[r2SCAN+rVV10] BiMnIn2S6 (P21/m): ⟨q_Bader⟩(Bi) = 1.36 e, ⟨q_Bader⟩(Mn) = 1.29 e, ⟨q_Bader⟩(In) = 1.44 e, ⟨q_Bader⟩(S) = -0.92 e
[r²SCAN] orthorhombic Sr2RhPdSn4 (Amm2): ⟨q_Bader⟩(Sr) = 1.37 e, ⟨q_Bader⟩(Rh) = -1.08 e, ⟨q_Bader⟩(Pd) = -1.00 e, ⟨q_Bader⟩(Sn) = -0.16 e
[r2SCAN+rVV10] Sn4SbSeS2 (P2/m): ⟨q_Bader⟩(Sn) = 0.87 e, ⟨q_Bader⟩(Sb) = -0.57 e, ⟨q_Bader⟩(Se) = -0.91 e, ⟨q_Bader⟩(S) = -0.99 e
[r²SCAN] orthorhombic Ag3Ga (Pmmn): ⟨q_Bader⟩(Ag) = -0.09 e, ⟨q_Bader⟩(Ga) = 0.26 e
[r²SCAN] monoclinic Hf4Nb2C3P3 (C2/c): ⟨q_Bader⟩(Hf) = 1.89 e, ⟨q_Bader⟩(Nb) = 1.56 e, ⟨q_Bader⟩(C) = -2.07 e, ⟨q_Bader⟩(P) = -1.49 e
[r²SCAN] orthorhombic Mg5HfPt6 (Cmmm): ⟨q_Bader⟩(Mg) = 1.62 e, ⟨q_Bader⟩(Hf) = 1.87 e, ⟨q_Bader⟩(Pt) = -1.66 e
[r2SCAN+rVV10] monoclinic Rb2Tl2SnCl6 (C2/m): ⟨q_Bader⟩(Rb) = 0.86 e, ⟨q_Bader⟩(Tl) = 0.73 e, ⟨q_Bader⟩(Sn) = 1.33 e, ⟨q_Bader⟩(Cl) = -0.75 e
[r2SCAN+U] Ruddlesden-Popper Sr3Fe2O6 (I4/mmm): ⟨q_Bader⟩(Sr) = 1.59 e, ⟨q_Bader⟩(Fe) = 1.76 e, ⟨q_Bader⟩(O) = -1.38 e
[r²SCAN] orthorhombic CrAmS3 (Pnma): ⟨q_Bader⟩(Cr) = 1.39 e, ⟨q_Bader⟩(Am) = 1.71 e, ⟨q_Bader⟩(S) = -1.03 e
[r²SCAN] cubic ZrNi4In (F-43m): ⟨q_Bader⟩(Zr) = 1.59 e, ⟨q_Bader⟩(Ni) = -0.46 e, ⟨q_Bader⟩(In) = 0.26 e
[r²SCAN] orthorhombic SrIrZn2 (Cmcm): ⟨q_Bader⟩(Sr) = 1.36 e, ⟨q_Bader⟩(Ir) = -1.45 e, ⟨q_Bader⟩(Zn) = 0.04 e
[r2SCAN+rVV10] monoclinic C18H8N4O2 (C2/m): ⟨q_Bader⟩(C) = 0.35 e, ⟨q_Bader⟩(H) = 0.12 e, ⟨q_Bader⟩(O) = -1.18 e, ⟨q_Bader⟩(N) = -1.24 e
[r2SCAN+U+rVV10] monoclinic KLiMoCl6 (Cc): ⟨q_Bader⟩(K) = 0.88 e, ⟨q_Bader⟩(Li) = 0.91 e, ⟨q_Bader⟩(Mo) = 2.03 e, ⟨q_Bader⟩(Cl) = -0.64 e
[r²SCAN] Sc3Rh2PdSn3 (P-62m): ⟨q_Bader⟩(Sc) = 1.57 e, ⟨q_Bader⟩(Rh) = -1.49 e, ⟨q_Bader⟩(Pd) = -1.09 e, ⟨q_Bader⟩(Sn) = -0.22 e
[r²SCAN] tetragonal Y2NbIr4Ga3 (P-4m2): ⟨q_Bader⟩(Y) = 1.84 e, ⟨q_Bader⟩(Nb) = 1.28 e, ⟨q_Bader⟩(Ir) = -1.48 e, ⟨q_Bader⟩(Ga) = 0.32 e
[r²SCAN] cubic double perovskite Ba2MgWO6: ⟨q_Bader⟩(Ba) = 1.59 e, ⟨q_Bader⟩(Mg) = 1.77 e, ⟨q_Bader⟩(W) = 3.10 e, ⟨q_Bader⟩(O) = -1.34 e
[r²SCAN] monoclinic TlSc(SeO4)2 (C2/m): ⟨q_Bader⟩(Tl) = 0.89 e, ⟨q_Bader⟩(Sc) = 2.21 e, ⟨q_Bader⟩(Se) = 3.02 e, ⟨q_Bader⟩(O) = -1.14 e
[r2SCAN+U] Sr3FeTc2O9 (P-3m1): ⟨q_Bader⟩(Sr) = 1.64 e, ⟨q_Bader⟩(Fe) = 1.92 e, ⟨q_Bader⟩(Tc) = 2.22 e, ⟨q_Bader⟩(O) = -1.25 e
[r²SCAN] MnRh5Pd2 (I4/mmm): ⟨q_Bader⟩(Mn) = 0.93 e, ⟨q_Bader⟩(Rh) = -0.15 e, ⟨q_Bader⟩(Pd) = -0.08 e
[r²SCAN] rhombohedral Fr2TaPo3O12 (R-3m): ⟨q_Bader⟩(Fr) = 0.93 e, ⟨q_Bader⟩(Ta) = 3.04 e, ⟨q_Bader⟩(Po) = 2.95 e, ⟨q_Bader⟩(O) = -1.15 e
[r²SCAN] rhombohedral Ca2InRh3O8 (R3m): ⟨q_Bader⟩(Ca) = 1.56 e, ⟨q_Bader⟩(In) = 1.79 e, ⟨q_Bader⟩(Rh) = 1.33 e, ⟨q_Bader⟩(O) = -1.11 e
[r²SCAN] orthorhombic CeMnSi2 (Cmcm): ⟨q_Bader⟩(Ce) = 1.41 e, ⟨q_Bader⟩(Mn) = 0.34 e, ⟨q_Bader⟩(Si) = -0.88 e
[r²SCAN] hexagonal SrNb6Sn6 (P6/mmm): ⟨q_Bader⟩(Sr) = 1.25 e, ⟨q_Bader⟩(Nb) = 0.50 e, ⟨q_Bader⟩(Sn) = -0.70 e
[r²SCAN] cubic CaPt4Ge12 (Im-3): ⟨q_Bader⟩(Ca) = 1.46 e, ⟨q_Bader⟩(Pt) = -1.00 e, ⟨q_Bader⟩(Ge) = 0.21 e